Calculated properties

Task: estimate the PBEsol on r2SCAN geometries result for an extra Ag atom in amorphous Zn2SiO4 (mean over cells' lowest sites) (remark: not checked against measurements; a learned potential made the glass; a charge between them is left out, as it didn't stay on the guest).
Answer: transition level (+1/-1) above Ev 2.20 eV

Task: estimate the RPBE result for a single W adatom on the Al(111) surface whose outermost layer is one-quarter Ti (remark: the same calculation in r2SCAN+rVV10 missed its lab check on metal adatoms; the added element's arrangement is assumed).
Answer: Eb of the adatom relative to the free atom (negative = bound) -3.728 eV

Task: estimate the DFT-r2SCAN result for an O atom (bonded to 1 In and 3 Zn; to 2 In and 3 Zn without the defect; 3.71 Å from the defect) at interstitial H (charge -1; as H on metal; nearest metals In at 1.8 Å, Zn at 2.2 Å, Zn at 2.5 Å, In at 2.7 Å and In at 3.0 Å) in amorphous In-Zn-O with In:Zn = 2:1 (remark: such values missed their lab check; a learned potential made the glass; usually not the lowest form at this charge; includes a lasting rearrangement of the glass).
Answer: oxygen-17 quadrupolar coupling C_Q 1.67 MHz and asymmetry parameter of the nuclear quadrupole interaction 0.53

Q: What does DFT-HSE06 give for the H–Se complex (Hᵢ–Se_As) in zinc-blende GaAs (most stable geometry for each charge state)?
A: The lowest eigenvalue of the elastic dipole tensor in charge state 0 (positive for lattice expansion) is 2.6 eV, the intermediate principal elastic dipole component, charge 0 (sign convention: positive = expansive) is 2.6 eV and the highest principal component of the elastic dipole tensor, P_max (charge state 0, positive for expansion of the host) is 4.7 eV.

Task: estimate the RPBE-D3//r2SCAN+rVV10 result for SiHMe3 adsorbed on a free monolayer of WS2 (associative (non-dissociative) adsorption at 0.72 nm⁻²) (remark: not checked against measurements).
Answer: Ead (negative values indicate attraction to the surface) -0.43 eV

Task: estimate the r2SCAN (VASP) result for boron replacing carbon at the intrinsic stacking fault on the (111) plane in C (space group No. 227) (q = 0, including its carrier, as in heavily doped material).
Answer: boron Bader net charge at the nearest site to the fault plane 2.0 e, minimum B–C separation for the site nearest the fault plane 1.591 Å, off-center displacement of B at the site closest to the fault plane 0.01 Å, Bader charge of B far from the fault 2.0 e, shortest B–C bond length far from the fault 1.573 Å and off-center displacement of B far from the fault 0.01 Å

Task: estimate the DD-PBE0 on HSE06 geometries result for the Al–Ag complex (AlZn–AgZn) in wurtzite ZnO (charge +1, spin 1/2, about C1 symmetry, nucleus: Zn with 4 O at 1.96 to 1.98 Å, 3.15 Å from the atom with the most spin) (remark: the sign means little, as η is near 1).
Answer: zinc-67 nuclear quadrupole coupling constant (NQCC) -4.46 MHz

Task: estimate the r2SCAN on HSE06 geometries result for the Zn–Li complex (ZnAl–LiAl) in wurtzite AlN (space group No. 186) (charge -1, spin 1, about Cs symmetry, nucleus: N with 3 Al at 1.83 to 1.85 Å and 1 Li at 1.93 Å, 3.41 Å from the atom with the most spin, mean of 2 alike) (remark: in a test radical the isotropic part was over 25% off the all-electron value).
Answer: isotropic ¹⁴N hfcc 3.04 MHz and ¹⁴N anisotropic hyperfine constant b (A∥ = a + 2b) 1.45 MHz

Q: What does r2SCAN+rVV10 give for zinc- and tin-codoped wurtzite GaN, with 25% and 25% of cation sites occupied, respectively (zero stress, single Ga₂₄Zn₁₂Sn₁₂N₄₈ SQS, homogeneous polarization switching via the nonpolar h-BN-like phase)?
A: The saddle-point volume per cation site is 24.20 Å³, the ratio of lattice constants c/a at the transition state is 1.407 and the computed bandgap energy (at the transition state) is 0.25 eV.

Task: estimate the r2SCAN+rVV10 result for B/La co-doped zinc-blende AlN (4.17% B and 4.17% La, as fractions of cation sites) (zero external stress, random alloy modelled by one Al₄₄B₂La₂N₄₈ SQS) (remark: the same calculation in HSE06 missed its lab check).
Answer: computed bandgap energy (counting any defect levels) 3.23 eV

Task: estimate the RPBE//r2SCAN+rVV10 result for the reaction N-H* + Ni(iPr-amd)2 → N-Ni(iPr-amd)* + HiPr-amd (first ligand exchange; iPr-amd = N,N'-diisopropylacetamidinato) on (0001) surface of β-Si₃N₄ covered by 6.0 NH₂ and 6.0 NH per nm² (1.50 nm² surface cell) (remark: r2SCAN+rVV10 missed its lab check on barriers; a higher saddle may lie on the way; a spin crossing wasn't calculated; its electronic state is in doubt; the path ends above the lowest product, and the step's own rise may be far lower).
Answer: overall reaction barrier, maximum energy rise from any state to a subsequent state, including product desorption 2.67 eV

Task: estimate the result of a mean-field microkinetic model on r2SCAN+rVV10//rev-vdW-DF2 (worse than guessing on published processes) for thermal ALD of MoSi₂ films on a (101̄1)-oriented, Si-terminated hexagonal MoSi₂ substrate by successive exposures to MoF₆ and SiH₃CH₃ (doses: 10 Pa for 2 s then 100 Pa for 10 s, with 5 s purges) (remark: this model missed its lab check; some by-products' volatility is assumed; saturation is unsure, as dense layers rebuild the surface; self-limited growth, with solid C favoured; the amount may depend on the film's assumed reach).
Answer: net growth per cycle of molybdenum at a deposition temperature of 400 °C 1.9 atoms/nm² and net growth per cycle of silicon at a deposition temperature of 400 °C 3.8 atoms/nm²